Fe$_{6}$AlGa$_{2}$B$_{6}$ [C2/m, No. 12] by DFT-r2SCAN → density 6.877 g cm⁻³, mean nearest-neighbour distance 2.000 Å, cell parameter a 6.446 Å, unit-cell parameter b 10.91 Å, unit cell dimension c 4.088 Å, lattice angle β of the conventional cell 107.9 degrees
GeSbSe$_{3}$ [R$\bar{3}$, No. 148] by r2SCAN+D3(BJ) → density 5.355 g cm⁻³, mean nearest-neighbour distance 2.478 Å, cell parameter a 6.767 Å, mean interatomic distance between germanium and its 4 nearest neighbouring atoms 2.373 Å
Sr$_{4}$AgPtPd$_{6}$Al$_{8}$ [I$\bar{4}$2m, No. 121] by DFT-r2SCAN → density 6.176 g cm⁻³, mean nearest-neighbour distance 2.696 Å, mean interatomic distance between platinum and its 4 nearest neighbouring atoms 2.480 Å, mean interatomic distance between silver and its 4 nearest neighbouring atoms 2.628 Å
Au$_{9}$CuAg$_{2}$ [Cmmm, No. 65] by DFT-PBEsol → density 17.21 g cm⁻³, mean nearest-neighbour distance 2.812 Å, cell parameter a 3.989 Å, unit-cell parameter b 12.16 Å, unit cell dimension c 8.164 Å, mean interatomic distance between copper and its 12 nearest neighbouring atoms 2.812 Å
AgAu$_{3}$Sn$_{2}$S$_{4}$Te$_{2}$ [P1, No. 1] by DFT-PBEsol → density 7.024 g cm⁻³, mean nearest-neighbour distance 2.438 Å, cell parameter a 6.944 Å, unit-cell parameter b 7.017 Å, unit cell dimension c 7.121 Å, mean interatomic distance between silver and its 4 nearest neighbouring atoms 2.629 Å
ZrAlNb$_{2}$C$_{3}$ [Cm, No. 8] by DFT-r2SCAN → density 6.279 g cm⁻³, mean nearest-neighbour distance 2.155 Å, cell parameter a 10.48 Å, unit-cell parameter b 3.200 Å, unit cell dimension c 5.465 Å, lattice angle β of the conventional cell 101.2 degrees
TaW$_{5}$Pt$_{2}$ [P$\bar{4}$m2, No. 115] by DFT-r2SCAN → density 19.32 g cm⁻³, mean nearest-neighbour distance 2.586 Å, cell parameter a 5.036 Å, unit cell dimension c 5.051 Å, mean interatomic distance between tungsten and its 14 nearest neighbouring atoms 2.929 Å, mean interatomic distance between tantalum and its 14 nearest neighbouring atoms 2.934 Å
Zr$_{2}$CoNiPd$_{2}$Ge$_{3}$ [Amm2, No. 38] by DFT-r2SCAN → density 8.698 g cm⁻³, mean nearest-neighbour distance 2.502 Å, cell parameter a 4.006 Å, unit-cell parameter b 10.49 Å, unit cell dimension c 6.637 Å, mean interatomic distance between palladium and its 10 nearest neighbouring atoms 2.729 Å
BiSb5Te8 [Immm] by DFT-r2SCAN → density 6.408 g cm⁻³, mean nearest-neighbour distance 3.088 Å, mean interatomic distance between bismuth and its 6 nearest neighbouring atoms 3.153 Å, mean interatomic distance between antimony and its 6 nearest neighbouring atoms 3.100 Å
Y3AgPd8Bi4 [I4/mmm] by DFT-r2SCAN → density 10.44 g cm⁻³, mean nearest-neighbour distance 2.942 Å, cell parameter a 7.158 Å, unit cell dimension c 12.79 Å, mean interatomic distance between yttrium and its 14 nearest neighbouring atoms 3.156 Å, mean interatomic distance between silver and its 14 nearest neighbouring atoms 3.172 Å
Ni7RhPd2 [C2] by DFT-r2SCAN → density 10.14 g cm⁻³, mean nearest-neighbour distance 2.498 Å, cell parameter a 4.393 Å, unit-cell parameter b 12.95 Å, unit cell dimension c 4.393 Å, lattice angle β of the conventional cell 107.8 degrees
AgGaTeSe [I212121] by DFT-r2SCAN → density 5.779 g cm⁻³, mean nearest-neighbour distance 2.551 Å, cell parameter a 5.832 Å, unit-cell parameter b 5.862 Å, unit cell dimension c 12.91 Å, mean interatomic distance between tellurium and its 4 nearest neighbouring atoms 2.708 Å
InGaS$_{2}$ [C2/m, No. 12] by r2SCAN+D3(BJ) → density 4.322 g cm⁻³, mean nearest-neighbour distance 2.368 Å, cell parameter a 16.12 Å, unit-cell parameter b 3.706 Å, unit cell dimension c 6.459 Å, lattice angle β of the conventional cell 97.80 degrees
TaWNi$_{12}$Ga$_{2}$ [I4/mmm, No. 139] by DFT-r2SCAN → density 10.97 g cm⁻³, mean nearest-neighbour distance 2.516 Å, cell parameter a 5.070 Å, unit cell dimension c 14.23 Å, mean interatomic distance between tungsten and its 12 nearest neighbouring atoms 2.523 Å, mean interatomic distance between tantalum and its 12 nearest neighbouring atoms 2.542 Å
RuPb2 [P42/mnm] by DFT-r2SCAN → density 10.93 g cm⁻³, mean nearest-neighbour distance 2.679 Å, mean interatomic distance between lead and its 6 nearest neighbouring atoms 3.126 Å
VCrRu$_{2}$ [P4/mmm, No. 123] by DFT-PBEsol → density 9.750 g cm⁻³, mean nearest-neighbour distance 2.565 Å, mean interatomic distance between vanadium and its 8 nearest neighbouring atoms 2.565 Å, mean interatomic distance between chromium and its 8 nearest neighbouring atoms 2.565 Å
Hf$_{3}$Ti$_{3}$Ni$_{4}$Zn$_{2}$ [I4/mmm, No. 139] by DFT-r2SCAN → density 9.508 g cm⁻³, mean nearest-neighbour distance 2.678 Å, cell parameter a 4.380 Å, unit cell dimension c 19.02 Å, mean interatomic distance between titanium and its 14 nearest neighbouring atoms 2.883 Å, mean interatomic distance between hafnium and its 14 nearest neighbouring atoms 2.883 Å
Pu$_{4}$S$_{3}$OF$_{4}$ [I$\bar{4}$2m, No. 121] by DFT-PBEsol → density 8.812 g cm⁻³, mean nearest-neighbour distance 2.503 Å, cell parameter a 6.084 Å, unit cell dimension c 11.86 Å, mean interatomic distance between oxygen and its 4 nearest neighbouring atoms 2.396 Å, mean interatomic distance between sulfur and its 4 nearest neighbouring atoms 2.654 Å
SnPtTe4 [P2/m] by DFT-PBEsol → density 8.470 g cm⁻³, mean nearest-neighbour distance 2.762 Å, mean interatomic distance between platinum and its 6 nearest neighbouring atoms 2.722 Å, mean interatomic distance between tin and its 6 nearest neighbouring atoms 2.980 Å
YCo$_{2}$B$_{2}$C [I4/mmm, No. 139] by DFT-r2SCAN → density 6.279 g cm⁻³, mean nearest-neighbour distance 1.853 Å, mean interatomic distance between cobalt and its 4 nearest neighbouring atoms 2.057 Å
Sc$_{4}$Hf$_{4}$BiAs$_{3}$ [I4mm, No. 107] by DFT-r2SCAN → density 8.785 g cm⁻³, mean nearest-neighbour distance 2.834 Å, cell parameter a 5.748 Å, unit cell dimension c 15.19 Å, mean interatomic distance between bismuth and its 9 nearest neighbouring atoms 2.965 Å, mean interatomic distance between arsenic and its 9 nearest neighbouring atoms 2.898 Å
Co$_{2}$FeGe [Pm$\bar{3}$m, No. 221] by DFT-r2SCAN → density 8.727 g cm⁻³, mean nearest-neighbour distance 2.463 Å, cell parameter a 5.723 Å, mean interatomic distance between germanium and its 8 nearest neighbouring atoms 2.494 Å
Co$_{6}$CuAg$_{2}$Al$_{6}$ [Fmmm, No. 69] by DFT-PBEsol → density 6.947 g cm⁻³, mean nearest-neighbour distance 2.483 Å, cell parameter a 3.972 Å, unit-cell parameter b 11.92 Å, unit cell dimension c 16.05 Å, mean interatomic distance between copper and its 14 nearest neighbouring atoms 2.832 Å
Sb$_{4}$O$_{7}$ [P$\bar{1}$, No. 2] by DFT-r2SCAN → density 6.145 g cm⁻³, mean nearest-neighbour distance 1.989 Å, cell parameter a 6.611 Å, unit-cell parameter b 7.384 Å, unit cell dimension c 7.396 Å, mean interatomic distance between antimony and its 3 nearest neighbouring atoms 2.027 Å
Zn2Ag3 [C2/m] by DFT-r2SCAN → density 9.482 g cm⁻³, mean nearest-neighbour distance 2.712 Å, cell parameter a 8.437 Å, unit-cell parameter b 4.131 Å, unit cell dimension c 5.903 Å, lattice angle β of the conventional cell 129.3 degrees
La$_{3}$RhIn$_{4}$ [Im$\bar{3}$m, No. 229] by DFT-r2SCAN → density 7.289 g cm⁻³, mean nearest-neighbour distance 3.308 Å, cell parameter a 7.640 Å, mean interatomic distance between rhodium and its 8 nearest neighbouring atoms 3.308 Å, mean interatomic distance between lanthanum and its 8 nearest neighbouring atoms 3.308 Å
SrCaGeS$_{4}$ [Fdd2, No. 43] by DFT-HSE06 → density 2.957 g cm⁻³, mean nearest-neighbour distance 2.410 Å, cell parameter a 7.671 Å, unit-cell parameter b 15.59 Å, unit cell dimension c 12.34 Å, mean interatomic distance between calcium and its 6 nearest neighbouring atoms 2.874 Å
HfZrTi2Fe4Ir4Ga4 [I-42m] by DFT-HSE06 → density 12.22 g cm⁻³, mean nearest-neighbour distance 2.604 Å, cell parameter a 6.052 Å, unit cell dimension c 12.15 Å, mean interatomic distance between hafnium and its 8 nearest neighbouring atoms 2.653 Å, mean interatomic distance between zirconium and its 8 nearest neighbouring atoms 2.665 Å
Lu$_{3}$Sc$_{3}$Se$_{4}$S$_{4}$ [P$\bar{1}$, No. 2] by DFT-r2SCAN → density 5.787 g cm⁻³, mean nearest-neighbour distance 2.676 Å, cell parameter a 6.563 Å, unit-cell parameter b 7.612 Å, unit cell dimension c 7.715 Å, mean interatomic distance between scandium and its 6 nearest neighbouring atoms 2.689 Å
Cu$_{8}$Ni$_{4}$In$_{3}$Sn [I4mm, No. 107] by DFT-r2SCAN → density 9.343 g cm⁻³, mean nearest-neighbour distance 2.593 Å, cell parameter a 5.532 Å, unit cell dimension c 14.01 Å, mean interatomic distance between tin and its 12 nearest neighbouring atoms 2.664 Å, mean interatomic distance between indium and its 12 nearest neighbouring atoms 2.676 Å
Ca$_{2}$CdPSb [Cmc2$_{1}$, No. 36] by DFT-r2SCAN → density 4.234 g cm⁻³, mean nearest-neighbour distance 2.793 Å, cell parameter a 4.370 Å, unit-cell parameter b 16.31 Å, unit cell dimension c 7.601 Å, mean interatomic distance between phosphorus and its 6 nearest neighbouring atoms 2.821 Å
InGa$_{2}$AlAs$_{4}$ [C2, No. 5] by DFT-HSE06 → density 4.983 g cm⁻³, mean nearest-neighbour distance 2.483 Å, mean interatomic distance between indium and its 4 nearest neighbouring atoms 2.620 Å, mean interatomic distance between gallium and its 4 nearest neighbouring atoms 2.467 Å